Calculated properties

Formula & Symmetry & Case & Method & Remark & Result \\
\hline
V$_3$As$_2$Se$_3$ & P-62m, no. 189 & strained +3% in shear between [0001] and [1-100] & DFT-PBEsol & not the ground state & mean distance to the nearest neighbour 2.474 Å; shortest distance from V to its first shell of neighbours 2.416 Å; longest distance from V to its first shell of neighbours 2.719 Å \\
Zn$_2$PCl & P3m1, no. 156 & (0001)-plane biaxial strain: +1.5%, cell clamped out of plane & PBE+D3(BJ) & - & mean distance to the nearest neighbour 2.352 Å; shortest distance from P to its first shell of neighbours 2.255 Å; longest distance from P to its first shell of neighbours 2.322 Å \\
PbB$_2$GeO$_6$ & R-3, no. 148 & in the unit cell of PbB$_2$SnO$_6$ & DFT-PBEsol & - & mean distance to the nearest neighbour 1.582 Å; mean distance from the Ge site to its 6 nearest neighbours 1.944 Å \\
MnSnTa$_2$O$_8$ & C2/m, no. 12 & (100)-plane biaxial strain: +2.4%, cell clamped out of plane & DFT-PBEsol & - & mean distance to the nearest neighbour 1.881 Å; shortest distance from Sn to its first shell of neighbours 2.030 Å; longest distance from Sn to its first shell of neighbours 2.097 Å \\
NbSn$_2$Te$_6$ & C2/m, no. 12 & in the unit cell of NbPt$_2$Te$_6$ & DFT-PBEsol & - & mean distance to the nearest neighbour 2.778 Å; mean distance from the Sn site to its 6 nearest neighbours 2.894 Å \\
HgGeN$_2$ & P-6m2, no. 187 & in the unit cell of HgSiN$_2$ & PBE+D3(BJ) & - & mean distance to the nearest neighbour 1.980 Å; mean distance from the Ge site to its 3 nearest neighbours 1.980 Å \\
CdIn2O4 & Fd-3m & on the lattice of ZnIn2O4 & DFT-PBE & - & mean distance to the nearest neighbour 2.148 Å; mean distance from the Cd site to its 4 nearest neighbours 2.144 Å \\
Au$_4$N$_3$Cl$_3$ & C2, no. 5 & uniaxial strain ∥ [010]: +3%, transverse dimensions constant & DFT-PBEsol & - & mean distance to the nearest neighbour 2.126 Å; shortest distance from Cl to its first shell of neighbours 2.369 Å; longest distance from Cl to its first shell of neighbours 2.507 Å \\
AlGaNSb & Pc, no. 7 & uniaxial strain ∥ [001]: +1.5%, transverse dimensions constant & DFT-PBE & - & mean distance to the nearest neighbour 2.123 Å; shortest distance from N to its first shell of neighbours 1.907 Å; longest distance from N to its first shell of neighbours 2.187 Å \\
ordered Ta$_{1.5}$Nb$_{0.5}$O$_5$ & Amm2, no. 38 & (001)-plane biaxial strain: -3.6%, cell clamped out of plane & DFT-PBEsol & - & mean distance to the nearest neighbour 1.850 Å; shortest distance from O to its first shell of neighbours 1.830 Å; longest distance from O to its first shell of neighbours 1.967 Å \\
ordered Al$_{1.5}$Ga$_{0.5}$NAs & Fmm2, no. 42 & strained +3% in shear between [001] and [010] & DFT-PBE & - & mean distance to the nearest neighbour 2.104 Å; shortest distance from Ga to its first shell of neighbours 2.157 Å; longest distance from Ga to its first shell of neighbours 2.395 Å \\
ordered Hf$_{0.4}$Zr$_{0.6}$Se$_2$ & C2/m, no. 12 & uniaxial strain ∥ [010]: +1.5%, transverse dimensions constant & DFT-PBE & - & mean distance to the nearest neighbour 2.689 Å; shortest distance from Hf to its first shell of neighbours 2.661 Å; longest distance from Hf to its first shell of neighbours 2.952 Å \\